crystal; space group; method; result
Sr2CuO2Br; #166; r²SCAN; "elastic modulus C33 79.98 GPa; elastic modulus C44 17.03 GPa; Voigt-Reuss-Hill Poisson ratio ν_VRH 0.332; vL (polycrystal) 4.275 km s⁻¹; polycrystalline shear wave velocity 2.142 km s⁻¹; Debye temperature (elastic) 253.8 K"
YAgAl; P-6m2; PBEsol; "elastic modulus C33 100.5 GPa; elastic modulus C44 43.19 GPa; unscreened plasma energy averaged over polarisation directions 3.755 eV; Drude ħω_p (ab-plane component) 3.701 eV; c-axis unscreened plasma energy 3.861 eV; ρ0λ averaged over transport directions 18.93 10⁻¹⁶ Ω m²"
In5AlN3P3; #156; PBEsol; "elastic modulus C33 179.7 GPa; elastic modulus C44 29.74 GPa; Voigt-Reuss-Hill Poisson ratio ν_VRH 0.319; Vickers hardness predicted by an empirical model 5.701 GPa; vL (polycrystal) 5.179 km s⁻¹; polycrystalline shear wave velocity 2.669 km s⁻¹"
Be4CdS5; #119; r²SCAN; "elastic modulus C33 151.3 GPa; elastic modulus C44 53.61 GPa; Voigt-Reuss-Hill Poisson ratio ν_VRH 0.269; vL (polycrystal) 7.001 km s⁻¹; polycrystalline shear wave velocity 3.938 km s⁻¹; Debye temperature (elastic) 514.4 K"
Ag2ScGaSe4; #82; PBEsol; "elastic modulus C33 72.65 GPa; elastic modulus C44 12.49 GPa; Voigt-Reuss-Hill Poisson ratio ν_VRH 0.413; vL (polycrystal) 3.710 km s⁻¹; polycrystalline shear wave velocity 1.427 km s⁻¹; Debye temperature (elastic) 163.8 K"
CuZnHgBS4; #82; HSEsol; "elastic modulus C33 116.8 GPa; elastic modulus C44 52.55 GPa; maximum phonon frequency at Γ (simulation cell) 678.4 cm-1; Voigt-Reuss-Hill Poisson ratio ν_VRH 0.309; vL (polycrystal) 5.168 km s⁻¹; polycrystalline shear wave velocity 2.715 km s⁻¹"
Cu2InGaO4; #187; PBEsol; "elastic modulus C33 413.4 GPa; elastic modulus C44 23.21 GPa; Voigt-Reuss-Hill Poisson ratio ν_VRH 0.363; vL (polycrystal) 5.673 km s⁻¹; polycrystalline shear wave velocity 2.630 km s⁻¹; Debye temperature (elastic) 382.6 K"
Sr3Hg2Mg2P4; #164; PBEsol; "elastic modulus C33 76.44 GPa; elastic modulus C44 34.56 GPa; Voigt-Reuss-Hill Poisson ratio ν_VRH 0.250; vL (polycrystal) 4.281 km s⁻¹; polycrystalline shear wave velocity 2.472 km s⁻¹; Debye temperature (elastic) 283.4 K"
CdB2GeO6; #148; PBEsol; "elastic modulus C33 174.4 GPa; elastic modulus C44 48.68 GPa; Voigt-Reuss-Hill Poisson ratio ν_VRH 0.305; vL (polycrystal) 7.019 km s⁻¹; polycrystalline shear wave velocity 3.719 km s⁻¹; Debye temperature (elastic) 579.6 K"
InPbCrF6; P3; r2SCAN+rVV10; "elastic modulus C33 26.94 GPa; elastic modulus C44 16.28 GPa; maximum spin magnetic moment on a single atom 2.540 Bohr magnetons; Voigt-Reuss-Hill Poisson ratio ν_VRH 0.277"
TaAuAl; P63/mmc; HSE12; "elastic modulus C33 302.9 GPa; elastic modulus C44 84.34 GPa; Voigt-Reuss-Hill Poisson ratio ν_VRH 0.300; vL (polycrystal) 4.702 km s⁻¹; polycrystalline shear wave velocity 2.513 km s⁻¹; Debye temperature (elastic) 328.2 K"
In2BP3; #119; rev-vdW-DF2; "elastic modulus C33 145.5 GPa; elastic modulus C44 41.46 GPa; Voigt-Reuss-Hill Poisson ratio ν_VRH 0.295; Vickers hardness predicted by an empirical model 5.603 GPa; vL (polycrystal) 5.359 km s⁻¹; polycrystalline shear wave velocity 2.892 km s⁻¹"
TiNbSi2As2; P4mm; HSE06; "elastic modulus C33 337.1 GPa; elastic modulus C44 91.07 GPa; Voigt-Reuss-Hill Poisson ratio ν_VRH 0.213; vL (polycrystal) 7.056 km s⁻¹; polycrystalline shear wave velocity 4.261 km s⁻¹; Debye temperature (elastic) 560.6 K"
BaPb2I6; R-3m; rVV10; "elastic modulus C33 20.19 GPa; elastic modulus C44 8.17 GPa; Voigt-Reuss-Hill Poisson ratio ν_VRH 0.319"
La3As2Bi; P-3m1; r²SCAN; "elastic modulus C33 99.76 GPa; elastic modulus C44 50.09 GPa; Voigt-Reuss-Hill Poisson ratio ν_VRH 0.250; vL (polycrystal) 4.093 km s⁻¹; polycrystalline shear wave velocity 2.363 km s⁻¹; Debye temperature (elastic) 246.0 K"
HfZrSe2Te2; P3m1; rVV10; "elastic modulus C33 41.00 GPa; elastic modulus C44 11.44 GPa; Voigt-Reuss-Hill Poisson ratio ν_VRH 0.245"